DFT results

Formula  Space group  Case  Method  Remark  Result
α-cristobalite SiO2(101) with 4.9 single silanols per nm²  -  Al atom (bonded to 3 C, and to O of the surface) of intact adsorbed Al2Me6, coverage 0.61 per nm²  HSE06 ΔSCF on r2SCAN+rVV10 geometries  not checked against measurements; partly dissociated, with a bond stretched by over 18%  core-level Al 2p3/2 binding-energy shift (relative to Al bonded to 4 C in gaseous Al2Me6) -0.54 eV
cubic elemental tantalum  Im-3m, No. 229  in uniaxial strain normal to (100), lateral lattice held  r2SCAN meta-GGA  past the first instability in r2SCAN  true tensile stress at 57% strain 35.5 GPa; true tensile stress at 60% strain 35.3 GPa; true tensile stress at 63% strain 35.2 GPa; true tensile stress at 66% strain 35.1 GPa; true tensile stress at 69% strain 35.0 GPa
diamond (carbon)  -  Zn_i, charge -1, 1 unpaired electron, no free-carrier scattering, 1e20 defects/cm³  PBEsol (partly with r2SCAN force constants) + T-matrix and Boltzmann transport  the same calculation in r2SCAN missed its lab check on dopants that give free carriers; leaves out scattering by the defect's spin or reorientation; from a small supercell, whose images affect the defect strongly  lattice contribution to thermal conductivity at 300 K including boundary scattering with Lb = 20 nm 58.5 W/(m·K); lattice contribution to thermal conductivity at 300 K including boundary scattering with Lb = 100 nm 139 W/(m·K); lattice contribution to thermal conductivity at 300 K including boundary scattering with Lb = 1000 nm 237 W/(m·K)
Pca2₁ HfO2 with 12.5% Bi on cation sites, compensated by vacancies on 3.12% of O sites  -  stress-free, one quasi-random Hf28Bi4O62 cell, uniform polarization reversal with oxygen crossing the cation planes, through Pbcm  DFT (PBEsol)  the same calculation in r2SCAN+rVV10 missed its lab check; real films switch at far lower fields  Ec,int from the path's maximum slope, forward direction 18.1 MV/cm; Ec (intrinsic, max. path slope, backward) 15.7 MV/cm
reaction H3PO4 + GeH2(GeH3)2 → P(O)(OH)2(OGeH2GeH3) + GeH4 in aqueous solution  -  undissociated molecules at 1 mol/L in pure water, no explicit solvent  DLPNO-CCSD(T)/CBS//B3LYP-D4 plus ωB97M-V/SMD solvation  checked against only a few measurements  reaction Gibbs energy ΔrG at 25 °C -0.8 kJ mol⁻¹
SiBr2 surface species on a Mo5Si3(110) slab with silicon termination  -  -  detailed balance with unit sticking on rev-vdW-DF2  this method missed its lab check on binding energies  log10 of the desorption rate constant in s⁻¹ at 200 °C -10.1; log10 of the desorption rate constant in s⁻¹ at 300 °C -5.4; log10 of the desorption rate constant in s⁻¹ at 400 °C -2.1
Al(CH3)3 on the Al/Sc-terminated (111) surface of Al3Sc  -  -  rev-vdW-DF2  -  shortest bond from adsorbate Al to surface Al 2.90 angstrom; shortest Al–Sc bond length between adsorbate and surface 3.03 angstrom; shortest C–Sc bond length between adsorbate and surface 2.56 angstrom; shortest H–Sc bond length between adsorbate and surface 2.27 angstrom; d_max(Al-C) within the adsorbate 2.04 angstrom
hydroxylated monoclinic ZrO2(-111) facet bearing 4.5 bridging OH groups per square nanometer  -  tetrakis(dimethylamido)hafnium adsorbed on a full inhibitor layer of butanal (bound by butanal + H* → C4H9O*; 3.0 per nm²), less one molecule per cell,, 1.33 nm² cell  transition-state theory on ωB97M-V//r2SCAN+rVV10  not checked against measurements; with estimated vibrations  Arrhenius Ea for molecular desorption at 250 °C 2.41 eV; base-10 logarithm of the rate constant for desorption of the intact molecule in s⁻¹ at 150 °C -3.6; base-10 logarithm of the rate constant for desorption of the intact molecule in s⁻¹ at 250 °C 1.9; base-10 logarithm of the rate constant for desorption of the intact molecule in s⁻¹ at 350 °C 5.6
wurtzite GaN with Mg on 2.08% of the cation sites and O on 2.08% of the anion sites  -  stress-free, one quasi-random Ga47MgN47O cell, single domain  HSE06 hybrid DFT  the same calculation in r2SCAN+rVV10 missed its lab check  33 component of the piezoelectric strain tensor d 2.7 pm/V; 31 component of the piezoelectric strain tensor d -1.4 pm/V; 15 component of the piezoelectric strain tensor d -3.0 pm/V; d33,f with in-plane substrate clamping, along c 2.02 pm/V
monoclinic indium gallium zinc oxide  P2/m, No. 10  Zn_Ga–Ga_Zn complex, Ga and Zn ordered in rows, charge +1, spin 1/2, about C1 symmetry, nucleus: O with 1 Zn at 1.97 Å and 3 In at 2.17 to 2.19 Å, 2.92 Å from the atom with the most spin  r2SCAN on HSE06 geometries  in a test radical the isotropic part was over 25% off the all-electron value  ¹⁷O isotropic hyperfine coupling constant -6.96 MHz; anisotropic part b of the ¹⁷O hyperfine interaction (A∥ = a_iso + 2b) -6.70 MHz
hydrogen-passivated Si(100)-2×1 surface with a single H on every dimer atom  -  adsorbed product of the step Si-H* + AlMe3 → Si-AlMe2* + CH4, coverage 0.85 per nm²  r2SCAN on r2SCAN+rVV10 geometries  the product may have lower forms  vacuum level with the adsorbate relative to that of the adsorbate-free surface -0.25 eV
gas-phase reaction Co(CO)2(NO)(NCMe) → Co(CO)2(NO) + MeCN  -  NCMe: acetonitrile  PBE0-D3(BJ)  -  d(Co-N) to the leaving ligand in the reactant 1.956 angstrom; total WMBO to the leaving ligand 0.28; relaxed force constant of the cleaved bond, before cleavage 117 N/m; q_Bader(LG), reactant (LG = leaving group) 0.01 e; ΔE_elec for dissociation into unrelaxed fragments 109 kJ mol⁻¹